Calculations on Pt₂Ni₂SiGe₃ (Pm) with PET-OMat-S (machine-learned potential) yield a shear modulus (Hill average) of 52.54 GPa and a Young's modulus (Hill average) of 140.2 GPa. With PET-OMat-S (machine-learned potential), we obtain for CoCuAl2 (R3m) a shear modulus (Hill average) of 49.45 GPa, a Young's modulus (Hill average) of 129.8 GPa, an elastic constant C11 of 168.7 GPa, an elastic constant C12 of 97.76 GPa, an elastic constant C13 of 67.17 GPa and an elastic constant C33 of 238.0 GPa. With SevenNet-0 (machine-learned potential), we obtain for Ir₂NiCoAl₄ (Cmmm) a shear modulus (Hill average) of 39.61 GPa and a Young's modulus (Hill average) of 111.8 GPa. With PET-OMat-S (machine-learned potential), we obtain for Ag3Cu2NiSn2 (Pmm2) a shear modulus (Hill average) of 24.76 GPa, a Young's modulus (Hill average) of 68.05 GPa, a Poisson's ratio (Hill average) of 0.374, a longitudinal speed of sound in a polycrystal of 3.642 km/s, a transverse speed of sound in a polycrystal of 1.634 km/s and an elastic Debye temperature of 214.6 K. With DFT-PBE, we obtain for Ga₃PAs₂ (I4̄m2) a shear modulus (Hill average) of 43.94 GPa, a Young's modulus (Hill average) of 107.8 GPa, an elastic constant C11 of 131.7 GPa, an elastic constant C12 of 20.64 GPa and an elastic constant C13 of 44.94 GPa. With SevenNet-l3i5 (machine-learned potential), we obtain for SrCaH4 (Pmn21) a shear modulus (Hill average) of 24.25 GPa, a Young's modulus (Hill average) of 61.13 GPa, a Poisson's ratio (Hill average) of 0.261, a longitudinal speed of sound in a polycrystal of 5.250 km/s, a transverse speed of sound in a polycrystal of 2.987 km/s and an elastic Debye temperature of 416.0 K. With MACE-MPA-0 (machine-learned potential), we obtain for Zr₂TiSiO₈ (I4̄m2) a shear modulus (Hill average) of 71.30 GPa, a Young's modulus (Hill average) of 190.6 GPa, an elastic constant C11 of 332.6 GPa, an elastic constant C12 of 71.87 GPa, an elastic constant C13 of 137.6 GPa and an elastic constant C33 of 424.1 GPa. Calculations on Nb₄C₃Ge (P6₃/mmc) with PET-OMat-S (machine-learned potential) yield a shear modulus (Hill average) of 136.3 GPa, a Young's modulus (Hill average) of 342.4 GPa, an elastic constant C11 of 392.3 GPa, an elastic constant C12 of 129.5 GPa, an elastic constant C13 of 168.1 GPa and an elastic constant C33 of 388.6 GPa. Calculations on FeNi4S8 (R-3m) with PET-OMat-S (machine-learned potential) yield a shear modulus (Hill average) of 26.85 GPa, a Young's modulus (Hill average) of 70.03 GPa, an elastic constant C11 of 130.8 GPa, an elastic constant C12 of 55.19 GPa, an elastic constant C13 of 32.93 GPa and an elastic constant C33 of 68.98 GPa. With PET-OMat-S (machine-learned potential), we obtain for Cr₂Mn₂C (P4/mmm) a shear modulus (Hill average) of 128.6 GPa, a Young's modulus (Hill average) of 313.5 GPa, an elastic constant C11 of 433.3 GPa, an elastic constant C12 of 77.81 GPa, an elastic constant C13 of 56.97 GPa and an elastic constant C33 of 424.3 GPa. With DFT-PBE, we obtain for SnSi₃O₈ (C2) a shear modulus (Hill average) of 23.47 GPa, a Young's modulus (Hill average) of 41.83 GPa, a Poisson's ratio (Hill average) of -0.109, a longitudinal speed of sound in a polycrystal of 3.909 km/s and a transverse speed of sound in a polycrystal of 2.897 km/s. Calculations on CuNi₃Sn₂Bi (Cm) with PET-OMat-S (machine-learned potential) yield a shear modulus (Hill average) of 30.35 GPa, a Young's modulus (Hill average) of 82.36 GPa, a Poisson's ratio (Hill average) of 0.357, a longitudinal speed of sound in a polycrystal of 3.830 km/s, a transverse speed of sound in a polycrystal of 1.808 km/s and an elastic Debye temperature of 233.2 K.